{"formula": "Ti substituting for W at the (211) twin boundary in C11b WSi2", "case": "substituting for W 1.6 Å from the boundary plane, one solute atom per 0.85 nm²", "xc": "DFT (r2SCAN)", "remark": "not checked against measurements", "segregation energy from substitutional solution in the WSi2 bulk (negative when the solute is bound) [eV]": -0.10}
{"formula": "Cu on the Si site at the coincidence interface between tetragonal WSi2(110) and Ta-terminated TaN(0001) in the WC structure", "case": "1 solute per 0.71 nm², 4:9 surface unit cell match, twist angle 0.2°, TaN strain 3.1% and 2.3%", "xc": "DFT (r2SCAN)", "remark": "not checked against measurements; an idealized interface, with no sites tried inside the TaN", "solute binding energy at the most stable site relative to a substitutional site in bulk WSi2, negative if bound [eV]": -0.64}
{"formula": "Ru on the W site at the tetragonal WSi2(110)/Si-terminated 3C-SiC(111) coincidence interface", "case": "solute occupying the most open W site, one per 0.71 nm², surface cells matched 4:9, rotated by 0.2°, SiC strained -1.7% and -2.5%", "xc": "DFT (r2SCAN)", "remark": "not checked against measurements; an idealized interface, with no sites tried inside the SiC", "segregation energy from substitutional solution in the WSi2 bulk (negative when the solute is bound) [eV]": -1.69}